DFT results

| Crystal | Space group | experimental value | Method | Result |
|---|---|---|---|---|
| Th2Si3Te | Ama2 | - | r²SCAN+rVV10 | ρ 7.64 g/cm³; energy above the convex hull of competing phases 66 meV atom⁻¹; cohesive energy Ec 5.76 eV per atom; density of states at the Fermi level 0.25 per eV per atom |
| F6 Hf1 Pb1 | Cmme | - | DFT-r2SCAN | ρ 7.42 g/cm³; energy above the convex hull of competing phases -14 meV atom⁻¹; cohesive energy Ec 5.35 eV per atom |
| BaCdO2 | Pnma | - | DFT-r2SCAN | ρ 6.91 g/cm³; energy above the convex hull of competing phases -22 meV atom⁻¹; cohesive energy Ec 4.25 eV per atom |
| Cs1 Hg1 Sb1 Se3 | P21/c | - | r²SCAN+rVV10 | ρ 5.87 g/cm³; energy above the convex hull of competing phases -9 meV atom⁻¹; cohesive energy Ec 2.73 eV per atom |
| Hf2NS2 | R-3m | - | DFT-r2SCAN | ρ 8.16 g/cm³; cohesive energy Ec 6.43 eV per atom; density of states at the Fermi level 0.21 per eV per atom |
| B1 Cd1 Rh3 | Pm-3m | - | DFT-PBE | ρ 10.12 g/cm³; energy above the convex hull of competing phases 13 meV atom⁻¹; cohesive energy Ec 5.04 eV per atom; density of states at the Fermi level 0.93 per eV per atom |
| Pd3 Sc4 | I4/mmm | - | DFT-r2SCAN | ρ 6.28 g/cm³; energy above the convex hull of competing phases 34 meV atom⁻¹; cohesive energy Ec 4.83 eV per atom; density of states at the Fermi level 0.54 per eV per atom |
| HfPd3 | Pm-3m | - | DFT-r2SCAN | ρ 13.14 g/cm³; energy above the convex hull of competing phases 16 meV atom⁻¹; cohesive energy Ec 5.55 eV per atom; density of states at the Fermi level 0.13 per eV per atom |
| RbNaO2 | P63/mmc | - | DFT-r2SCAN | ρ 3.48 g/cm³; energy above the convex hull of competing phases 15 meV atom⁻¹; cohesive energy Ec 3.02 eV per atom |
| orthorhombic SrPbO3 | Pnma | density 7.828 g/cm³ (perovskite, from unit-cell volume) | r²SCAN+rVV10 | ρ 7.80 g/cm³; energy above the convex hull of competing phases -36 meV atom⁻¹; cohesive energy Ec 4.72 eV per atom |
| Cu2 Er1 Si2 | I4/mmm | - | DFT-PBE | ρ 7.46 g/cm³; energy above the convex hull of competing phases -98 meV atom⁻¹; density of states at the Fermi level 0.24 per eV per atom |
| MnP-type WP | Pnma | density 12.3 g/cm³ (MnP-type) | DFT-PBEsol | ρ 12.50 g/cm³; density of states at the Fermi level 0.40 per eV per atom |